Calculated properties

Calculations on hexagonal GdNiAl (#189) with PBEsol+SOC yield a density of states within about 0.2 eV of the Fermi level of 0.793 states/eV per atom, a largest spin moment on one atom of 6.774 μB and a largest orbital moment on one atom, in size of 0.038 μB.
With PET-MAD-S 1.6 (machine-learned potential), we obtain for a neutral Au-on-Cd antisite in CsAuCdSe2 (C2/m) (30-atom cell, from the pure elements) a defect formation energy of 2.06 eV.
With r2SCAN, we obtain for a tetragonal Rh8Co(100) slab (#139) (t_film = 8.0 Å) (remark: not the ground state) a density of states within about 0.2 eV of the Fermi level of 1.469 states/eV per atom, a spin polarisation near the Fermi level of 9.81 % and a largest spin moment on one atom of 2.210 μB.
With r2SCAN+D3(BJ), we obtain for Zn_Hf[0] in orthorhombic MgZnHfO4 (#74) (cell size N_atoms = 28) a net spin moment of the cell of 2 μB and a largest spin moment on one atom of 0.273 μB.